Computed values

When a free-standing wurtzite (P6_3mc) ZnO(101̄0) slab with 6 cation layers (clean film held at -2% biaxial lattice strain) is calculated with r2SCAN+rVV10 (remark: not checked against measurements), the in-plane stress along the cell's 3.17 Å edge (of the equally strained bulk crystal, positive if tensile) is -3.35 GPa, the in-plane stress perpendicular to the cell's 3.17 Å edge (of the equally strained bulk crystal, positive if tensile) is -3.77 GPa, the in-plane shear stress magnitude along the cell's 3.17 Å edge (of the equally strained bulk crystal) is 0.01 GPa, the surface stress along the cell's 3.17 Å edge (positive if tensile) is -1.78 N/m, the surface stress perpendicular to the cell's 3.17 Å edge (positive if tensile) is -1.11 N/m and the magnitude of the shear surface stress along the cell's 3.17 Å edge is 0.01 N/m.